DFT results

Task: estimate the DFT-r2SCAN result for Co₄Ga₃Ge (Im3̄m).
Answer: shear modulus μ 84 GPa and elastic modulus 219 GPa

Task: estimate the DFT-r2SCAN result for BaCdPF (P4/nmm).
Answer: shear modulus μ 29 GPa and elastic modulus 74 GPa

Q: What does DFT-r2SCAN give for Na₃Ba₂Si₂ (C2/m)?
A: The shear modulus μ is 8 GPa and the elastic modulus is 20 GPa.

Q: What does DFT-r2SCAN give for ZnInGaS₄ (I4̄)?
A: The shear modulus μ is 25 GPa and the elastic modulus is 62 GPa.

Task: estimate the DFT-r2SCAN result for Ca₃RhGa₃ (C2/m).
Answer: shear modulus μ 24 GPa and elastic modulus 61 GPa

Q: What does r2SCAN+rVV10 give for CaIn₂Bi (P4mm)?
A: The shear modulus μ is 14 GPa and the elastic modulus is 38 GPa.

Task: estimate the DFT-r2SCAN result for AgCu2PS4 (I-42m).
Answer: shear modulus μ 26 GPa and elastic modulus 69 GPa

Task: estimate the r2SCAN+rVV10 result for Sc₄TeS₂ (Cmcm).
Answer: shear modulus μ 36 GPa and elastic modulus 96 GPa

Task: estimate the DFT-r2SCAN result for ordered Sc₁.₅In₀.₅N (P6₃/mmc).
Answer: shear modulus μ 93 GPa and elastic modulus 225 GPa

Task: estimate the DFT-r2SCAN result for Hf₃Ru₂ (I4/mmm).
Answer: shear modulus μ 95 GPa and elastic modulus 242 GPa

Q: What does DFT-r2SCAN give for Co₇Ni (Fm3̄m)?
A: The shear modulus μ is 92 GPa and the elastic modulus is 240 GPa.

Task: estimate the DFT-r2SCAN result for La₂HgS₄ (C2/m).
Answer: shear modulus μ 17 GPa and elastic modulus 45 GPa

Task: estimate the DFT-r2SCAN result for Rb₄BaF₅ (I4/m).
Answer: shear modulus μ 6 GPa and elastic modulus 16 GPa

Q: What does DFT-r2SCAN give for Mn₃PdS₆ (C2/m)?
A: The shear modulus μ is 26 GPa and the elastic modulus is 69 GPa.

Q: What does r2SCAN+rVV10 give for RbCeTe₂ (R3̄m)?
A: The shear modulus μ is 16 GPa and the elastic modulus is 42 GPa.

Q: What does DFT-r2SCAN give for Dy₆TlSi₂ (Immm)?
A: The shear modulus μ is 38 GPa and the elastic modulus is 95 GPa.

Q: What does DFT-r2SCAN give for Mn3O2F4 (P42/mnm)?
A: The shear modulus μ is 41 GPa and the elastic modulus is 108 GPa.

Q: What does DFT-r2SCAN give for Sc₂GeS (I4₁/amd)?
A: The shear modulus μ is 59 GPa and the elastic modulus is 146 GPa.

Task: estimate the DFT-r2SCAN result for Na2Zn3Al (R-3m).
Answer: shear modulus μ 27 GPa and elastic modulus 68 GPa

Q: What does DFT-r2SCAN give for SrMg2P2 (P-3m1)?
A: The shear modulus μ is 45 GPa and the elastic modulus is 107 GPa.

Task: estimate the DFT-r2SCAN result for EuTb₂S₄ (I4̄2d).
Answer: shear modulus μ 41 GPa and elastic modulus 103 GPa

Q: What does DFT-r2SCAN give for YCo₃Ni₂ (Cmmm)?
A: The shear modulus μ is 65 GPa and the elastic modulus is 171 GPa.

Q: What does DFT-r2SCAN give for Li₃CaGa₂ (C2/m)?
A: The shear modulus μ is 21 GPa and the elastic modulus is 53 GPa.

Q: What does DFT-r2SCAN give for La₅IrSe₄ (I4/m)?
A: The shear modulus μ is 27 GPa and the elastic modulus is 70 GPa.